Calculations on the (110) surface of Cr4SnS8 (space group F-43m) (10.6 Å film) with TM yield an electronic density of states near the Fermi level (within about 0.2 eV) of 0.259 states/eV per atom, a DOS spin polarization near E_F of 99.90 % and a highest spin moment of any atom of 2.997 Bohr magnetons.
With GGA-PBEsol, we obtain for a Ni atom occupying a Co lattice site in CoPd₃Si₄ (space group Pm) (1 in every 4 substituted) an electronic density of states near the Fermi level (within about 0.4 eV) of 0.271 states/eV per atom.
Calculations on neutral Cu on the Co site in CoCuAl (space group P2₁/m) (24-atom simulation cell, with respect to the elemental phases) with r²SCAN yield a formation energy E_f of 0.10 eV.
With r2SCAN+rVV10, we obtain for an As atom occupying a Se lattice site (site 2 of 2) in Ca₅MnSe₆ (space group C2/m) (1 in every 18 substituted) a M_tot per cell of 14 Bohr magnetons and a highest spin moment of any atom of 4.629 Bohr magnetons.